Task: estimate the r2SCAN result for the (10-10) surface of Ta2NiAl3 (space group P63/mmc) (4.4 Å film).
Answer: theoretical bandgap 0.00 eV